Simulation summary

* ZrNb3C4 in R-3m, (11-20) surface, 4.8 Å film: PBE density of states within about 0.2 eV of the Fermi energy 0.607 states/eV per atom